First-principles data

At the r2SCAN level, MgHgPbSiP4 [I-4] shows a hole mass (harmonic mean over directions) of 0.273 m_e, a shear modulus (Hill average) of 31.66 GPa, a Young's modulus (Hill average) of 81.93 GPa, an elastic constant C11 of 93.03 GPa, an elastic constant C12 of 51.12 GPa and an elastic constant C13 of 53.34 GPa.
According to WC, MgTi2Pt2CuZn2 [P-4m2] has a density of states within about 0.4 eV of the Fermi level of 0.548 states/eV per atom.
According to HSEsol, the (100) sodium iodate surface [Pnma] (t_film = 6.4 Å) has a calculated smallest direct gap of 5.153 eV.
At the r2SCAN level, a neutral Rh vacancy in CrRh2Se4 [P-1] (calculated in a cell of 28 atoms) shows a mean outward shift of the defect site's first shell of neighbours of 0.023 Å and a largest shift of a host atom of 0.323 Å.
At the PBEsol level, a Li dopant on a Hg site in Cd2HgZnTe4 [R3m] (on 1 of 4 sublattice sites) shows a substitution energy of -0.74 eV.
At the rev-vdW-DF2 level, the (11-20) BaPdAgZn surface [R3m] (t_film = 6.7 Å) (remark: doubtful: it includes the strain energy of another functional's geometry) shows a surface energy of 0.80 J/m2.
According to PBEsol, a W dopant on a vanadium site in VNi2Ga [I4/mmm] (on 1 of 8 sublattice sites) (remark: doubtful) has a lattice constant c of 6.139 Å.
At the r2SCAN+D3(BJ)-ATM level, TiNbGaC [P-6m2] shows a density of states within about 0.4 eV of the Fermi level of 0.302 states/eV per atom.
According to optB88-vdW, TaWMoP3 [P-6m2] has a density of states within about 0.4 eV of the Fermi level of 0.434 states/eV per atom.
According to PET-OMat-S (machine-learned potential), a Mn dopant on a Sc site in B2 ScRu [Pm-3m] (on 1 of 16 sublattice sites) has a substitution energy of 1.26 eV.
At the r2SCAN+SOC level, the (001) silver(I) nitrate surface [P21212] (t_film = 5.1 Å) shows an ionization energy of 7.08 eV.
At the r2SCAN+D3(BJ)-ATM level, the (100) surface of MgZrRh [P4/nmm] (16.2 Å film) shows a work function of 3.89 eV.
According to PBEsol+DMFT, a neutral Cu vacancy in MoCuAl2 [P4/mmm] (calculated in a cell of 32 atoms) has a largest lasting moment of a d shell in the paramagnet of 0.365 μB and a largest instantaneous moment of a d shell of 1.724 μB.
According to optB88-vdW, the (110) YScRuAg surface [P4mm] (t_film = 4.7 Å) has a density of states within about 0.2 eV of the Fermi level of 0.645 states/eV per atom.
According to r2SCAN, a neutral O self-interstitial in LiLa2RuO6 [P21/c] (calculated in a cell of 40 atoms) (remark: not the ground state) has a largest shift of a host atom of 0.800 Å.
At the rev-vdW-DF2 level, a Ti dopant on a Nb site in niobium gallium carbide MAX phase [P63/mmc] (on 1 of 16 sublattice sites) shows a density of states within about 0.4 eV of the Fermi level of 0.407 states/eV per atom.